First-principles data

Crystal & Case & Theory & Remark & E − E(H on surface) [eV] \\
\hline
subsurface hydrogen occupying an interstitial position in Ir(100) & 1.7 H atoms/nm², most stable site up to 2.15 Å deep & r2SCAN+rVV10 on rescaled rev-vdW-DF2 geometries & the same calculation in rev-vdW-DF2 missed its lab check on pure metals; the real surface reconstructs, unlike this one; reference state: not fully relaxed & 1.86 \\
subsurface hydrogen occupying an interstitial position in Rh(111) & the most weakly bound atom of an adsorbed layer of 10.6 H atoms/nm² (6 per cell), with the others left on the surface, most stable site up to 2.15 Å deep & rev-vdW-DF2 & this method missed its lab check on pure metals & 0.70 \\
H at a subsurface interstitial site of the Co/Si-terminated CoSi(100) surface & the most weakly bound atom of an adsorbed layer of 10.3 H atoms/nm² (8 per cell), with the others left on the surface, most stable site up to 2.15 Å deep & BEEF-vdW on rescaled rev-vdW-DF2 geometries & the same calculation in rev-vdW-DF2 missed its lab check on pure metals; metastable, as a structure with two adatoms bonded lies lower; reference state: metastable, as a structure with two adatoms bonded lies lower & 0.92 \\
subsurface hydrogen occupying an interstitial position in Mo(110) & the most weakly bound atom of an adsorbed layer of 14.3 H atoms/nm² (8 per cell), with the others left on the surface, most stable site up to 2.15 Å deep & BEEF-vdW on rescaled rev-vdW-DF2 geometries & the same calculation in rev-vdW-DF2 missed its lab check on pure metals & 1.07 \\